Computed values

We ran HSE06 hybrid DFT on Ir substituting for Ti in ramsdellite TiO2 (space group Pnma) (1 in 8) and found that its lattice constant a is 9.472 Å, its b lattice parameter is 2.968 Å, its c-axis length is 4.871 Å, its average distance from the impurity site to the 6 nearest atoms is 1.995 Å and its relative change in mean atomic volume is 0.485 %.

We ran r2SCAN meta-GGA on a substitutional Ti impurity at the Nb site (next to 2 As and 4 P) in triclinic Nb$_{3}$TaAs$_{2}$P$_{2}$ (space group P1, #1) (1 of 9 replaced) and found that its computed E$_{LUMO}$ − E$_{HOMO}$ is 0.000 eV.

When a substitutional Au impurity at the W site in tetragonal WO$_{3}$ (space group P4/ncc, #130) (1 of 8 replaced) is calculated with DFT (PBEsol) (remark: doubtful), the net spin magnetic moment per cell is 0.332 Bohr magnetons and the largest atomic spin magnetic moment is 0.045 Bohr magnetons.

We ran OFR2 on a neutral Au-on-Bi antisite in MgAu5Bi (space group P4/mmm) (28-atom cell) and found that its density of states N(E) averaged over approximately E$_{F}$ ± 0.4 eV is 0.360 states/eV per atom.

We ran r2SCAN meta-GGA on the (010) surface of CaY5Se6 (space group C2/m) (12.1 Å film) and found that its mean nearest-neighbour distance is 2.834 Å, its film thickness t from the outermost nuclear positions is 10.49 Å and its minimum atomic pair distance r$_{min}$ is 2.768 Å.

When a substitutional Ta impurity at the Hf site in tetragonal MgHf$_{2}$Ga$_{9}$ intermetallic (space group P4/mmm, #123) (1 of 8 replaced) is calculated with DFT (PBEsol), the ΔE$_{sub}$ is 1.31 eV.

When a (10$\bar{1}$0)-oriented surface of trigonal strontium tin selenide (SrSn$_{2}$Se$_{3}$) (space group P$\bar{3}$m1, #164) (11.1 Å thin film) is calculated with DFT (PBEsol), the electron affinity is 4.29 eV.

When a (100)-oriented surface of tetragonal Zr$_{2}$PdAl$_{2}$ intermetallic (space group P4/mbm, #127) (19.4 Å thin film) is calculated with r2SCAN meta-GGA, the density of states N(E) averaged over approximately E$_{F}$ ± 0.2 eV is 0.485 states/eV per atom.

When a (010)-oriented surface of orthorhombic Hf$_{6}$CoPd$_{2}$ intermetallic (space group Amm2, #38) (13.7 Å thin film) is calculated with DFT (PBEsol), the surface energy γ is 1.64 J m-2.

We ran PBE0 on rhombohedral SrRbCsSe$_{2}$O$_{8}$ (space group R3m, #160) and found that its computed band gap E$_{g}$ is 6.81 eV.

When Mg2CdZnSe4 (space group I-42m) is calculated with HSE06 hybrid DFT, the ΔH$_{f}$ is -1.11 eV per atom.

When a (100)-oriented surface of orthorhombic Ti$_{3}$Zn$_{2}$Ga intermetallic (space group Cmmm, #65) (4.0 Å thin film) is calculated with DFT-LDA, the density of states N(E) averaged over approximately E$_{F}$ ± 0.2 eV is 2.102 states/eV per atom.